At the r²SCAN+U level, Rb$_{8}$Ni$_{3}$O$_{8}$ (C2/m) shows a separation of the two highest valence bands in the VBM spin channel of 0.02 eV. According to r²SCAN+rVV10, SnSO4 (P-1) has a single-crystal elastic constant C45 of -1.4 GPa, a single-crystal elastic constant C46 of 1.9 GPa and a single-crystal elastic constant C56 of -2.8 GPa. According to DFT (r2SCAN), BaSi (Pnma) has a real part of the dielectric constant at a wavelength of 633 nm of 6.3 and an imaginary part of the dielectric constant at a wavelength of 633 nm of 10. At the r²SCAN+rVV10 level, C$_{7}$H$_{8}$O$_{9}$PbS (P$\bar{1}$) shows a single-crystal elastic constant C45 of -6.2 GPa, a single-crystal elastic constant C46 of -1.5 GPa and a single-crystal elastic constant C56 of 2.1 GPa. At the r²SCAN+rVV10 level, C$_{30}$H$_{30}$Gd$_{2}$N$_{2}$O$_{16}$ (P$\bar{1}$) shows a calculated band gap E$_{g}$ of 3.47 eV. According to r²SCAN+rVV10, SrLaCuSe$_{2}$S (Cmcm) has a magnitude of e²qQ/h at the La site of 15.6 MHz, a highest La NQR frequency of 3.20 MHz, an electric field gradient V$_{zz}$ at Cu of -0.81 ×10²¹ V/m², an EFG asymmetry parameter η at the Cu site of 0.20, a magnitude of e²qQ/h at the Cu site of 4.33 MHz and a highest Cu NQR frequency of 2.18 MHz. At the DFT (r2SCAN) level, Pd$_{2}$SnTe (P2$_{1}$/c) shows a worst-axis resistivity scaling figure of merit ρ$_{0}$ × λ of 36.8 ×10⁻¹⁶ Ω m². According to DFT (r2SCAN), Sc3Rh2Au (P4/mmm) has a colour parameter L* of 71, a color coordinate a* of 8, a b* value of 18 and a chroma in the CIE L*a*b* colour space of 20.